Computed values

Task: estimate the DFT-r2SCAN result for the (100) surface of Al4 Cu1 Ni1 Ru2 (space group I4mm) (10.0 Å thick film).
Answer: DOS within ~0.2 eV of E_F 0.509 states/eV per atom

Q: What does DFT-r2SCAN give for Cd1 Li1 Rb1 Te2 (space group I4̄m2)?
A: The elastic tensor component C33 is 33.22 GPa, the elastic tensor component C44 is 6.81 GPa, the VRH Poisson's ratio is 0.279, the polycrystalline P-wave velocity is 2.689 km s⁻¹, the transverse wave speed c_T in a polycrystalline solid is 1.488 km s⁻¹ and the elastic Debye temperature θ_D is 154.4 K.

Task: estimate the evGW0@PBEsol result for a Ba substitutional on Sr (BaSr) (15-fold site) in Ge1 O4 Sr2 (space group Ama2) (1 in every 8 substituted).
Answer: calculated largest gap near E_F 5.457 eV and calculated gap between the highest occupied and lowest unoccupied levels 5.457 eV

Task: estimate the GFN1-xTB (tight binding) result for a neutral Si vacancy (VSi) (site 3 of 4) in C1 Ge7 Si4 (space group Cm) (36-atom supercell) (remark: doubtful: the cells may differ in a second way, such as a distortion that only some of them made, so their differences needn't come from the stated change).
Answer: DOS within ~0.4 eV of E_F 0.307 states/eV per atom

Q: What does MS1 give for cabriite (Pd₂CuSn) (remark: doubtful: it includes the strain energy of another functional's geometry)?
A: The formation enthalpy is -0.39 eV atom⁻¹.

Task: estimate the DFT-HSE06 result for the (110) surface of Mo4 Ta1 W2 (space group I4mm) (11.1 Å thick film) (remark: doubtful).
Answer: DOS within ~0.2 eV of E_F 0.545 states/eV per atom

Task: estimate the DFT-PBEsol result for Hf3 N8 Nb2 V2 Zr1 (space group P1).
Answer: DOS within ~0.4 eV of E_F 0.304 states/eV per atom and energy relative to the composition-weighted average of Hf₂NbVN₄ and Zr₂NbVN₄ in their Cm forms -1.627 meV atom⁻¹

Task: estimate the vdW-DF2 result for a B substitutional on S (B_{S}) (site 2 of 3) in S8 V5 (space group C2/m) (1 in every 16 substituted) (remark: doubtful).
Answer: total spin magnetic moment of the cell 7.077 μ_B and max. atomic spin moment m_s 1.664 μ_B